Simulation summary

* rhombohedral Al<sub>3</sub>Eu<sub>2</sub>In (R-3m, no. 166): GGA-PBEsol maximum local spin moment 6.543 Bohr magnetons